Calculated properties

Within HSE06+SOC, holes in CaCuScSeS2 [Cmcm] is found to have a maximum PF/τ at 300 K of 9.4 ×10¹⁰ W/(m K² s), a maximum PF/τ at 600 K of 28 ×10¹⁰ W/(m K² s) and a maximum PF/τ at 900 K of 44 ×10¹⁰ W/(m K² s).

Within r²SCAN+SOC, electrons in CuAlGeTe4 [I-4] (remark: The undoped crystal's own electrons and holes change the coefficient by 10 μV/K or more up to 10¹⁸ per cm³ at 300 K, up to 10¹⁹ at 600 K and up to 10²⁰ at 900 K, and the second set's often at heavier doping and lower temperature too. Those values, of which some even have their sign reversed, hang on the gap, and on giving electrons and holes the same relaxation time. r2SCAN usually makes a gap too narrow. HSE06 gives these bands a gap of 0.56 eV) is found to have a highest power factor normalised by the relaxation time at 300 K with a Seebeck coefficient of magnitude no less than 100 microvolts per K of 2.6 ×10¹⁰ W/(m K² s), a highest power factor normalised by the relaxation time at 600 K with a Seebeck coefficient of magnitude no less than 100 microvolts per K of 7.9 ×10¹⁰ W/(m K² s) and a highest power factor normalised by the relaxation time at 900 K with a Seebeck coefficient of magnitude no less than 100 microvolts per K of 26 ×10¹⁰ W/(m K² s).